{"compound": "hydroxylated α-cristobalite SiO2(101) with 4.9 single silanols per nm²", "system": "reaction O-H* + Si(nPr)Cl3 → O-Si(nPr)Cl2* + HCl (first ligand exchange), 1.63 nm² supercell", "method": "r2SCAN+rVV10", "d(H–Cl) at the TS (bond formed) [Å]": 2.16, "d(Si–O) at the TS (bond formed) [Å]": 1.81, "transition-state interatomic distance of the O–H bond broken in the reaction [Å]": 0.99, "transition-state interatomic distance of the Si–Cl bond broken in the reaction [Å]": 2.45, "lower bound on the size of the imaginary frequency along the reaction coordinate at the TS [cm⁻¹]": 55}